Calculated properties

| compound | system | method | remark | heat of reaction at 298 K (ΔH) [eV] |
|---|---|---|---|---|
| reaction Mo((CH3)3CN)2(N(CH3)2)2(g) + 6 N2H4(g) → Mo(s) + 12 HCN(g) + 21 H2(g) + 2 N2(g) | - | ωB97M-V with measured sublimation enthalpies | this method missed its lab check | 12.88 |
| formation of solid rhodium from RhF6(g) and 3/4 Si2H6(g) with release of 3/2 SiF4(g) and 9/4 H2(g) | - | ωB97M-V with measured sublimation enthalpies | this method missed its lab check | -18.75 |
| the reaction Ru(C6H6)(tmm)(g) + 17/6 chd(g) → Ru(s) + 23/6 C6H6(g) + 2 C2H4(g) + 11/6 H2(g) | chd: 1,3-cyclohexadiene, tmm: trimethylenemethane | ωB97M(2) with measured sublimation enthalpies | the same calculation in ωB97M-V missed its lab check | -1.33 |
| the reaction Ti(N(CH3)2)3Cp(g) + 3/2 [AlI3]2(g) + 11/2 H2(g) → Al3Ti(s) + 3 CH3NCH2(g) + 5/2 C2H4(g) + 9 HI(g) | - | ωB97M(2) with measured sublimation enthalpies and rev-vdW-DF2's formation energy of the solid | the same calculation in ωB97M-V missed its lab check | 14.02 |